Calculated properties

[transition-state theory on rev-vdW-DF2//r2SCAN+rVV10] Cu2O(100) with bridging OH at an areal density of 5.6/nm², standing in for copper's native oxide, reaction O-H* + Ru(tmm)(CO)3 → O-Ru(CO)3(tmm·H)* (Ru(tmm)(CO)3 = tricarbonyl(trimethylenemethane)ruthenium) at a full inhibitor layer of bis(dimethylamino)dimethylsilane (bound by SiMe2(NMe2)2 + H* → SiC4H12N* + C2H7N; 1.4 per nm²), less one molecule per cell,, 1.43 nm² cell, gas at 10 Pa (remark: not checked against measurements; the product can fall back, so it assumes a further step that takes 1 s; with estimated vibrations): log₁₀ of the net reaction rate per surface site (s⁻¹) at 150 °C, side reactions ignored = -11.6, log₁₀ of the net reaction rate per surface site (s⁻¹) at 250 °C, side reactions ignored = -12.1, log₁₀ of the net reaction rate per surface site (s⁻¹) at 350 °C, side reactions ignored = -12.3
[transition-state theory on HSE06-D3(BJ)//r2SCAN+rVV10] amorphous HfO2 with 6.7 OH/nm², reaction Ru(tmm)(CO)3 → Ru(tmm)(CO)2* + CO (Ru(tmm)(CO)3 = tricarbonyl(trimethylenemethane)ruthenium), 1.19 nm² cell, gas at 10 Pa (remark: r2SCAN+rVV10 missed its lab check on sticking probabilities; one patch of a glass that a learned potential made; with estimated vibrations): log₁₀ of the net reaction rate per surface site (s⁻¹) at 150 °C, side reactions ignored = -9.7, log₁₀ of the net reaction rate per surface site (s⁻¹) at 250 °C, side reactions ignored = -7.9, log₁₀ of the net reaction rate per surface site (s⁻¹) at 350 °C, side reactions ignored = -6.7, log₁₀ of the net reaction rate per surface site (s⁻¹) at 450 °C, side reactions ignored = -5.8
[transition-state theory on optB88-vdW//r2SCAN+rVV10] Cu(100), with half a layer of Cl in fourfold hollows (c(2×2)), reaction SiMe3(NMe2) → C5H14NSi* + H* (by C-H scission, on the surface's metal atoms; SiMe3(NMe2) = (dimethylamino)trimethylsilane), 1.01 nm² cell, gas at 10 Pa (remark: r2SCAN+rVV10 missed its lab check on sticking probabilities; assumes that the H is carried off): log₁₀ of the net reaction rate per surface site (s⁻¹) at 150 °C, side reactions ignored = -10.2, log₁₀ of the net reaction rate per surface site (s⁻¹) at 250 °C, side reactions ignored = -8.5, log₁₀ of the net reaction rate per surface site (s⁻¹) at 350 °C, side reactions ignored = -7.4, log₁₀ of the net reaction rate per surface site (s⁻¹) at 450 °C, side reactions ignored = -6.5
[transition-state theory on rev-vdW-DF2//r2SCAN+rVV10] bare W(110), reaction Mo(NtBu)2(NMe2)2 → Mo(NtBu)2(NMe2)* + NMe2* (Mo(NtBu)2(NMe2)2 = bis(tert-butylimido)bis(dimethylamido)molybdenum) at a full inhibitor layer of bis(dimethylamino)dimethylsilane (bound by SiMe2(NMe2)2 → SiC4H12N* + C2H6N*; 1.3 per nm²), 1.48 nm² cell, gas at 10 Pa (remark: not checked against measurements; a product has no bond to the surface, and might desorb; the inhibitors move aside, over an unknown barrier; with estimated vibrations): log₁₀ of the net reaction rate per surface site (s⁻¹) at 150 °C, side reactions ignored = -39.4, log₁₀ of the net reaction rate per surface site (s⁻¹) at 250 °C, side reactions ignored = -33.1, log₁₀ of the net reaction rate per surface site (s⁻¹) at 350 °C, side reactions ignored = -28.8
[transition-state theory on HSE06-D3(BJ)//r2SCAN+rVV10] amorphous Ta2O5 with 4.7 OH/nm², reaction [C4H12NSi]* + Ru(tmm)(CO)3 → [C4H12NSi]Ru(tmm)(CO)2* + CO (Ru(tmm)(CO)3 = tricarbonyl(trimethylenemethane)ruthenium) at a full inhibitor layer of bis(dimethylamino)dimethylsilane (bound by SiMe2(NMe2)2 + H* → SiC4H12N* + C2H7N; 3.1 per nm²), less one molecule per cell,, 1.27 nm² cell, gas at 10 Pa (remark: not checked against measurements; an unconfirmed saddle; one patch of a glass that a learned potential made; the slab has a lower form; with estimated vibrations): log₁₀ of the net reaction rate per surface site (s⁻¹) at 150 °C, side reactions ignored = -19.1, log₁₀ of the net reaction rate per surface site (s⁻¹) at 250 °C, side reactions ignored = -15.6, log₁₀ of the net reaction rate per surface site (s⁻¹) at 350 °C, side reactions ignored = -13.2
[transition-state theory on HSE06-D3(BJ)//r2SCAN+rVV10] SiOCH, modeled as methylated amorphous SiO2 with 2.8 Si-CH3 and 1.4 OH per nm², reaction O-H* + Ta(NtBu)(NMe2)3 → O-Ta(NtBu)(NMe2)2* + HNMe2 (Ta(NtBu)(NMe2)3 = (tert-butylimido)tris(dimethylamido)tantalum), 1.45 nm² cell, gas at 10 Pa (remark: r2SCAN+rVV10 missed its lab check on sticking probabilities; an upper limit; no saddle was found; one patch of a glass that a learned potential made; the slab may have a lower form): log₁₀ of the net reaction rate per surface site (s⁻¹) at 150 °C, side reactions ignored = 4.1, log₁₀ of the net reaction rate per surface site (s⁻¹) at 250 °C, side reactions ignored = 4.1, log₁₀ of the net reaction rate per surface site (s⁻¹) at 350 °C, side reactions ignored = 4.0, log₁₀ of the net reaction rate per surface site (s⁻¹) at 450 °C, side reactions ignored = 4.0
[transition-state theory on optB88-vdW//r2SCAN+rVV10] amorphous Al2O3 with 7.2 OH/nm², reaction MoCl5 → MoCl4* + Cl* at a full inhibitor layer of butyl(dimethylamino)dimethylsilane (bound by SiMe2(nBu)(NMe2) + H* → SiC6H15* + C2H7N; 2.7 per nm²), less one molecule per cell,, 1.11 nm² cell, gas at 10 Pa (remark: not checked against measurements; an unconfirmed saddle; one patch of a glass that a learned potential made; the product can fall back, so it assumes a further step that takes 1 s; the reference layer relaxed to a lower form; the slab has a lower form; with estimated vibrations): log₁₀ of the net reaction rate per surface site (s⁻¹) at 250 °C, side reactions ignored = -6.7, log₁₀ of the net reaction rate per surface site (s⁻¹) at 400 °C, side reactions ignored = -8.3, log₁₀ of the net reaction rate per surface site (s⁻¹) at 550 °C, side reactions ignored = -9.3
[transition-state theory on rev-vdW-DF2//r2SCAN+rVV10] bare TiN(100), reaction [C5H7O2]* + Mo(C6H6)2 → [C5H7O2]Mo(C6H6)* + C6H6 at a full inhibitor layer of acetylacetone (enol) (bound by Hacac → C5H7O2* + ½ H2; 3.4 per nm²), 1.78 nm² cell, gas at 10 Pa (remark: not checked against measurements; a higher saddle may lie on the way; a spectator ligand has slipped on or left its metal; a structure isn't fully relaxed; an unconfirmed saddle; its electronic state is in doubt; with estimated vibrations): log₁₀ of the net reaction rate per surface site (s⁻¹) at 150 °C, side reactions ignored = -42.8, log₁₀ of the net reaction rate per surface site (s⁻¹) at 250 °C, side reactions ignored = -34.6, log₁₀ of the net reaction rate per surface site (s⁻¹) at 350 °C, side reactions ignored = -29.0
[transition-state theory on r2SCAN+rVV10] clean (110) facet of Mo, reaction Mo(C6H6)2 → C12H11Mo* + H* (by C-H scission) at a full inhibitor layer of butanethiol (bound by BuSH → C4H9S* + ½ H2; 5.9 per nm²), 1.54 nm² cell, gas at 10 Pa (remark: not checked against measurements; a structure isn't fully relaxed; from a constrained structure, not a true saddle; the final products' energy is unknown; the inhibitors move aside, over an unknown barrier; with estimated vibrations): log₁₀ of the net reaction rate per surface site (s⁻¹) at 150 °C, side reactions ignored = -73.9, log₁₀ of the net reaction rate per surface site (s⁻¹) at 250 °C, side reactions ignored = -59.9, log₁₀ of the net reaction rate per surface site (s⁻¹) at 350 °C, side reactions ignored = -50.4
[transition-state theory on r2SCAN+rVV10] amorphous TiO2 with 4.1 OH/nm², reaction Hf(MeCp)2Me2 → Hf(MeCp)2Me* + Me* (Hf(MeCp)2Me2 = dimethylbis(methylcyclopentadienyl)hafnium), 1.46 nm² cell, gas at 10 Pa (remark: this method missed its lab check on sticking probabilities; a lower path may exist; one patch of a glass that a learned potential made; the path runs on past a lower product; the product can fall back, so it assumes a further step that takes 1 s; the saddle may be that of another motion; with estimated vibrations): log₁₀ of the net reaction rate per surface site (s⁻¹) at 150 °C, side reactions ignored = -2.8, log₁₀ of the net reaction rate per surface site (s⁻¹) at 250 °C, side reactions ignored = -5.2, log₁₀ of the net reaction rate per surface site (s⁻¹) at 350 °C, side reactions ignored = -6.9, log₁₀ of the net reaction rate per surface site (s⁻¹) at 450 °C, side reactions ignored = -8.1
[transition-state theory on r2SCAN+rVV10] amorphous Si3N4 with 4.3 NH2 and 4.3 NH per nm², reaction [C2H3O2]* + Ru(PhEt)(Et-chd) → [C2H3O2]Ru(PhEt)* + Et-chd (Ru(PhEt)(Et-chd) = (1-ethyl-1,4-cyclohexadiene)(ethylbenzene)ruthenium) at a full inhibitor layer of acetic acid (bound by AcOH + NH2* → C2H3O2* + NH3; 4.3 per nm²), 1.16 nm² cell, gas at 10 Pa (remark: not checked against measurements; crowded by its periodic images; from a constrained structure, not a true saddle; its edge-sharing tetrahedra may be unusually reactive; one patch of a glass that a learned potential made; the products lie above the transition state; the slab has a lower form; with estimated vibrations): log₁₀ of the net reaction rate per surface site (s⁻¹) at 150 °C, side reactions ignored = -20.3, log₁₀ of the net reaction rate per surface site (s⁻¹) at 250 °C, side reactions ignored = -16.4, log₁₀ of the net reaction rate per surface site (s⁻¹) at 350 °C, side reactions ignored = -13.7
[transition-state theory on optB88-vdW//r2SCAN+rVV10] clean TiSi2(001) with the C54 structure, reaction SiMe3(NMe2) → C5H14NSi* + H* (by C-H scission; SiMe3(NMe2) = (dimethylamino)trimethylsilane), 1.57 nm² cell, gas at 10 Pa (remark: r2SCAN+rVV10 missed its lab check on sticking probabilities; assumes that the H is carried off; includes a rearrangement of the surface; other bonds change too; the slab has a lower form): log₁₀ of the net reaction rate per surface site (s⁻¹) at 150 °C, side reactions ignored = 1.1, log₁₀ of the net reaction rate per surface site (s⁻¹) at 250 °C, side reactions ignored = 0.4, log₁₀ of the net reaction rate per surface site (s⁻¹) at 350 °C, side reactions ignored = 0.0, log₁₀ of the net reaction rate per surface site (s⁻¹) at 450 °C, side reactions ignored = -0.4
[transition-state theory on optB88-vdW//r2SCAN+rVV10] clean (0001) facet of Ru, reaction Ru(chd)(CO)3 → C9H7O3Ru* + H* (by C-H scission; Ru(chd)(CO)3 = tricarbonyl(1,3-cyclohexadiene)ruthenium), 1.01 nm² cell, gas at 10 Pa (remark: r2SCAN+rVV10 missed its lab check on sticking probabilities; a lower path may exist; assumes that the H is carried off; with estimated vibrations): log₁₀ of the net reaction rate per surface site (s⁻¹) at 150 °C, side reactions ignored = 0.0, log₁₀ of the net reaction rate per surface site (s⁻¹) at 250 °C, side reactions ignored = 2.4, log₁₀ of the net reaction rate per surface site (s⁻¹) at 350 °C, side reactions ignored = 3.8, log₁₀ of the net reaction rate per surface site (s⁻¹) at 450 °C, side reactions ignored = 4.1
[transition-state theory on rev-vdW-DF2//r2SCAN+rVV10] model native oxide of W: a-WO3, 4.1 OH nm⁻², reaction Hf(NEtMe)4 → Hf(NEtMe)3* + NEtMe* (Hf(NEtMe)4 = tetrakis(ethylmethylamido)hafnium), 1.46 nm² cell, gas at 10 Pa (remark: this method missed its lab check on sticking probabilities; crowded by its periodic images; from a constrained structure, not a true saddle; one patch of a glass that a learned potential made; the product can fall back, so it assumes a further step that takes 1 s; with estimated vibrations): log₁₀ of the net reaction rate per surface site (s⁻¹) at 150 °C, side reactions ignored = 3.9, log₁₀ of the net reaction rate per surface site (s⁻¹) at 250 °C, side reactions ignored = 0.1, log₁₀ of the net reaction rate per surface site (s⁻¹) at 350 °C, side reactions ignored = -2.8, log₁₀ of the net reaction rate per surface site (s⁻¹) at 450 °C, side reactions ignored = -4.9
[transition-state theory on rev-vdW-DF2//r2SCAN+rVV10] clean (111) facet of Pt, reaction MoOCl4 → MoOCl3* + Cl*, 1.07 nm² cell, gas at 10 Pa (remark: this method missed its lab check on sticking probabilities; an upper limit; its electronic state is in doubt; no saddle was found): log₁₀ of the net reaction rate per surface site (s⁻¹) at 150 °C, side reactions ignored = 4.2, log₁₀ of the net reaction rate per surface site (s⁻¹) at 250 °C, side reactions ignored = 4.2, log₁₀ of the net reaction rate per surface site (s⁻¹) at 350 °C, side reactions ignored = 3.1, log₁₀ of the net reaction rate per surface site (s⁻¹) at 450 °C, side reactions ignored = 0.9
[transition-state theory on optB88-vdW//r2SCAN+rVV10] OH-terminated disordered RuO2 layer on Ru(0001) at 3.8 OH/nm², modelling native ruthenium oxide, reaction O-H* + Hf(NMe2)4 → O-Hf(NMe2)3* + HNMe2 (Hf(NMe2)4 = tetrakis(dimethylamido)hafnium) at a full inhibitor layer of (dimethylamino)trimethylsilane (bound by SiMe3(NMe2) + H* → SiC3H9* + C2H7N; 2.5 per nm²), less one molecule per cell,, 1.57 nm² cell, gas at 10 Pa (remark: not checked against measurements; from a constrained structure, not a true saddle; its electronic state is in doubt; one patch of a glass that a learned potential made; the top may be a constrained point on the way into the layer; with estimated vibrations): log₁₀ of the net reaction rate per surface site (s⁻¹) at 150 °C, side reactions ignored = 0.3, log₁₀ of the net reaction rate per surface site (s⁻¹) at 250 °C, side reactions ignored = -0.3, log₁₀ of the net reaction rate per surface site (s⁻¹) at 350 °C, side reactions ignored = -0.8
[transition-state theory on r2SCAN+rVV10] Si(100)-(2×1), with one OH and one H on each dimer, and every OH on the same side of the row, reaction Si-H* + SiMe3(NMe2) → Si-SiMe3* + HNMe2 (SiMe3(NMe2) = (dimethylamino)trimethylsilane), 1.18 nm² cell, gas at 10 Pa (remark: this method missed its lab check on sticking probabilities; with estimated vibrations): log₁₀ of the net reaction rate per surface site (s⁻¹) at 150 °C, side reactions ignored = -12.2, log₁₀ of the net reaction rate per surface site (s⁻¹) at 250 °C, side reactions ignored = -10.4, log₁₀ of the net reaction rate per surface site (s⁻¹) at 350 °C, side reactions ignored = -9.1, log₁₀ of the net reaction rate per surface site (s⁻¹) at 450 °C, side reactions ignored = -8.1